First-principles data

Si diffusion along the Σ19 (116)[1-10] symmetric tilt grain boundary in bcc Mo by PBEsol (remark: the same calculation in r2SCAN missed its lab check) → migration energy of the Si–vacancy pair on Mo sites along [1-10] 1.16 eV, silicon interstitial or interstitialcy migration barrier in the [1-10] direction 1.19 eV
low-density amorphous InGaZnO4 (5.24 g/cm³) with an O vacancy, simulation cell of 168 atoms, sample ID 3 by HSE06 + transition-state theory with r2SCAN prefactors (remark: a learned potential made the glass; not checked against measurements; corrected for the glass's own relaxation) → log10 of the defect diffusivity in cm²/s, charge +2, 100 °C -22.4, log10 of the defect diffusivity in cm²/s, charge +2, 200 °C -17.6, log10 of the defect diffusivity in cm²/s, charge +2, 300 °C -14.6, log10 of the defect diffusivity in cm²/s, charge +2, 400 °C -12.5